DFT results

LDA gives Ge2As2Te5 (P3m1) a near-Fermi-level density of states (DOS, window half-width ≈ 0.4 eV) of 0.302 states/eV per atom.
r2SCAN gives Pb$_3$SnNb$_2$O$_9$ (P4/mmm) (on the lattice of Pb3SnTi2O9) a near-Fermi-level density of states (DOS, window half-width ≈ 0.4 eV) of 0.262 states/eV per atom.
SCAN predicts that WTi2VO8 (Pmmm) has a near-Fermi-level density of states (DOS, window half-width ≈ 0.4 eV) of 0.373 states/eV per atom, a degree of spin polarisation around E$_F$ of 67.08 % and a maximum local spin moment of 1.392 μB.
r2SCAN predicts that ZrPdNi$_2$Si$_4$ (Pm) (+4.5% biaxial strain in the (001) plane) has a near-Fermi-level density of states (DOS, window half-width ≈ 0.4 eV) of 0.415 states/eV per atom, a strain energy E$_s$ of 21.02 meV per atom and a half-trace of the in-plane stress tensor (compression negative) of 4.550 GPa.
LDA gives La3Ni4Si4 (Immm) (+1% biaxial strain in the (001) plane) a near-Fermi-level density of states (DOS, window half-width ≈ 0.4 eV) of 0.796 states/eV per atom.
r2SCAN predicts that Hf$_2$WMo$_3$N$_6$ (P3m1) (-1.6% uniaxial strain along [0001]) has a near-Fermi-level density of states (DOS, window half-width ≈ 0.4 eV) of 0.390 states/eV per atom, a strain energy E$_s$ of 5.086 meV per atom and a uniaxial stress (tension positive) of -9.473 GPa.
PBE+D3(BJ) gives VPtS$_2$Se$_2$ (P$\bar{3}$m1) (+1.6% biaxial strain in the (0001) plane, other dimensions held) a near-Fermi-level density of states (DOS, window half-width ≈ 0.4 eV) of 0.491 states/eV per atom, a degree of spin polarisation around E$_F$ of 71.13 %, a maximum local spin moment of 1.335 μB, a strain energy E$_s$ of 5.200 meV per atom and a half-trace of the in-plane stress tensor (compression negative) of 2.788 GPa.
PBE predicts that Zr$_2$CN (P3m1) has a near-Fermi-level density of states (DOS, window half-width ≈ 0.4 eV) of 0.254 states/eV per atom and an energy difference ΔE with respect to the P$\bar{3}$m1 ordered configuration of -16.64 meV per atom.